NH2/NH-terminated amorphous Si3N4 (4.3 NH2/nm², 4.3 NH/nm²), reaction [C5H7O2]* + RuCpEt(CO)2 → [C5H7O2]Ru(C5H5)Et(CO)* + CO (RuCpEt(CO)2 = dicarbonyl(cyclopentadienyl)(ethyl)ruthenium) at a full inhibitor layer of acetylacetone (enol) (bound by Hacac + NH2* → C5H7O2* + NH3; 3.4 per nm²), 1.16 nm² cell, gas at 10 Pa | transition-state theory on HSE06-D3(BJ)//r²SCAN+rVV10 (remark: not checked against measurements; an unconfirmed saddle; its edge-sharing tetrahedra may be unusually reactive; one patch of a glass that a learned potential made; the slab has a lower form; with estimated vibrations) | Arrhenius activation energy of the reaction from the adsorbed state (250 °C) 2.38 eV | log10 of the rate constant of the reaction from the adsorbed state in s⁻¹ (250 °C) -11.6 | log10 of the reverse rate constant in s⁻¹ (250 °C) 6.9 | log10 of the reaction probability per collision (250 °C) -24.3
amorphous SiO2 with 4.1 OH per nm², reaction C6H4N3* + H2 → benzotriazole + H* at a full inhibitor layer of benzotriazole (bound by benzotriazole + OH* → C6H4N3* + H2O; 2.1 per nm²), 1.45 nm² cell, gas at 10 Pa | transition-state theory on r²SCAN+rVV10 (remark: this method missed its lab check on layers' densities and losses; one patch of a glass that a learned potential made; the slab has a lower form) | Arrhenius activation energy of the reaction from the adsorbed state (250 °C) 1.54 eV | log10 of the prefactor of the reaction from the adsorbed state in s⁻¹ (250 °C) 9.4 | log10 of the rate constant of the reaction from the adsorbed state in s⁻¹ (250 °C) -5.4 | log10 of the reverse rate constant in s⁻¹ (250 °C) 0.1 | Arrhenius activation energy of desorption of the gaseous product (250 °C) 0.79 eV | log10 of the prefactor of desorption of the gaseous product in s⁻¹ (250 °C) 17.3
clean Ru(0001), reaction Ru(EtCp)2 → C14H17Ru* + H* (by C-H scission; Ru(EtCp)2 = bis(ethylcyclopentadienyl)ruthenium) at a full inhibitor layer of butanethiol (bound by BuSH → C4H9S* + ½ H2; 5.7 per nm²), 1.57 nm² cell, gas at 10 Pa | transition-state theory on r²SCAN+rVV10 (remark: not checked against measurements; a structure isn't fully relaxed; from a constrained structure, not a true saddle; with estimated vibrations) | Arrhenius activation energy of the reaction from the adsorbed state (250 °C) 4.87 eV | log10 of the prefactor of the reaction from the adsorbed state in s⁻¹ (250 °C) 12.8 | log10 of the rate constant of the reaction from the adsorbed state in s⁻¹ (250 °C) -34.1 | log10 of the reaction probability per collision (250 °C) -47.9